First-principles data

With HSE06, we obtain for AgZn2GaSe4 [I-42m] an atomic volume of 24 A^3/atom.
With r2SCAN, we obtain for MnCoSb [P63/mmc] (no spin) an atomic volume of 13 A^3/atom.
Calculations on triclinic NiV2O6 with r2SCAN+U, with HSE06's ε∞ yield an ω_max(Γ) with LO–TO splitting of 1038 cm⁻¹.
With G0W0 from r2SCAN (with r2SCAN's spin-orbit coupling added), we obtain for CdIn2GeN4 [I-42m] a calculated difference between the direct and fundamental band gaps (G0W0+SOC) of 0.00 eV.